DFT results

With DFT-PBEsol, we obtain for a (100)-oriented surface of LaAgGa2Al (I-4m2) (6.4-Å-thick slab) a specific surface energy of 1.35 J m-2.
With WC, we obtain for Ga substituting for Sb (Ga_Sb) in La5Sb3 (P63/mcm) (1-in-12 replacement) (remark: doubtful: it includes the strain energy of another functional's geometry) a ΔE_sub of 1.88 eV.
With DFT (r2SCAN), we obtain for a (0001)-oriented surface of CrRh2 (P63/mmc) (12.7-Å-thick slab) a workfunction of 4.51 eV.
Calculations on fluorite-type PtSn2 with hybrid DFT (HSE06) yield a mean density of states in a window of roughly ±0.4 eV centred on EF of 0.279 states/eV per atom.
Calculations on Ge substituting for As (Ge_As) (9-fold site) in SrRh6As4 (P-6m2) (1-in-12 replacement) with DFT (r2SCAN) yield a mean density of states in a window of roughly ±0.4 eV centred on EF of 0.453 states/eV per atom.
Calculations on CoFe (Cmme) with DFT (LDA) yield a net spin moment of 2.02 Bohr magnetons per atom. In the lab, CoFe (phase not stated) shows a saturation moment per atom of 2.4 μB (293 K).
Calculations on a neutral Ag vacancy in Rb2AgBr3 (Pnma) (48-atom cell, from the pure elements) with PET-OMat-S (machine-learned potential) yield a formation energy of 0.26 eV.
With DFT-PBEsol, we obtain for N substituting for O (N_O) in plutonium oxyfluoride (P4/nmm) (1-in-8 replacement) an a of 3.898 Å, a c of 5.633 Å, a mean dopant-site bond length (CN = 4) of 2.243 Å and a change in cell volume per atom of -0.736 %.
Calculations on a sheet of Au2BrI (P42cm) (1L nanosheet) with rVV10 (remark: doubtful) yield an electron affinity (EA) of 3.34 eV.
Calculations on Ni substituting for Ga (Ni_Ga) in CuHg2GaSe4 (I-4) (1-in-5 replacement) with SevenNet-l3i5 (machine-learned potential) yield a ΔE_sub of 1.72 eV.
With DFT (r2SCAN), we obtain for a neutral Mn vacancy (site 1 of 2) in Mn3PtN (P-4m2) (40-atom cell, from the pure elements) a formation energy of 1.60 eV.
With DFT-PBEsol, we obtain for Cr substituting for Mn (next to 6 Co and 6 Mn) in MnFe2Co2 (P3m1) (16.7% Cr) (remark: doubtful) an a of 2.440 Å, a c of 19.46 Å, a mean dopant-site bond length (CN = 12) of 2.423 Å and a change in cell volume per atom of 0.423 %.
With MACE-MPA-0+D3(BJ) (machine-learned potential), we obtain for the (010) surface of ScAgTe2O8 (Cmmm) (10.7 Å film) a specific surface energy of 0.42 J m-2.
Calculations on a (10-10) film of TaMoFe4 (approximately 8 Å thick, with Co on the outermost Fe sites) with DFT-PBEsol yield an average distance from each atom to its closest neighbor of 2.404 Å, a vertical distance between the top and bottom atoms of 6.822 Å and a nearest-neighbour distance from a substitution site to the rest of the slab of 2.344 Å.
With SevenNet-l3i5 (machine-learned potential), we obtain for Nb4SnC2P (P-6m2) a C44 of 58.37 GPa, a Poisson's ratio (Voigt–Reuss–Hill average) of 0.342, a longitudinal sound velocity vl (polycrystalline) of 5.758 km/s, a speed of sound (shear waves, polycrystal) of 2.823 km/s and a Debye temperature from elastic constants of 382.9 K.
Calculations on YTi2Co2 (I4/mmm) with BEEF-vdW yield a mean density of states in a window of roughly ±0.2 eV centred on EF of 0.868 states/eV per atom.